At the PBEsol level, Mn3Pb (space group P63/mmc) (remark: doubtful) shows a net spin moment of 1.2 μ_B/atom.
At the PBEsol level, Pr2Mn4Si3Ge (space group Amm2) (remark: doubtful) shows a net spin moment of 1.0 μ_B/atom.
At the r2SCAN level, hexagonal Ni2Co3Pd (space group P-6m2) shows a net spin moment of 1.3 μ_B/atom.
At the LDA level, AgNi2VS4 (space group P-42m) (+2.4% uniaxial strain along [110]) shows a net spin moment of 0.2 μ_B/atom.